Calculated properties

[r2SCAN+U] BaTmCo4O7 [P1]: electron density of states mass = 9.6 m_e, effective density of conduction states at 300 K = 7.4e+20 per cm³, distance to the next conduction band of its spin = 0.43 eV, distance to the conduction bottom of the other spin = 0.01 eV, hole mass = 7.1 m_e, hole density of states mass = 4.8 m_e
[r²SCAN] Pu2SrLiN4 [Cmcm]: formation energy = -1.22 eV/atom
[r²SCAN] Au2PtSc [I-4m2]: interband ε2 (3 eV) = 19, interband ε2 (5 eV) = 12
[r²SCAN] Tl2AuFr [Cmcm]: mean interband ε2 from 800 to 2500 nm = 15
[r2SCAN shifted to the HSE06 gap+SOC] Sc2NiPtSb2 [Pm]: calculated onset above band gap = 1.01 eV, onset of direct absorption at 10 per μm = 1.54 eV, direct absorption at 589 nm = 30 per μm, efficiency of an ideal solar cell 0.5 μm thick by direct absorption = 0.9 %
[r²SCAN] Sr2AgAu3In4 [P-4m2]: width of hyperbolic range = 0.00 eV, mean interband ε2 from 800 to 2500 nm = 31
[r2SCAN+SOC] C11H12N6O3 [Cc]: r2SCAN gap with the coupling = 3.40 eV
[r²SCAN] LaNiPdAl [P63mc]: states at the Fermi level per eV per atom of its element (La 5d) = 0.69, states at the Fermi level per eV per atom of its element (La 4f) = 0.096, states at the Fermi level per eV per atom of its element (Ni 3d) = 0.42, states at the Fermi level per eV per atom of its element (Pd 4d) = 0.16, states at the Fermi level per eV per atom of its element (Al 3p) = 0.62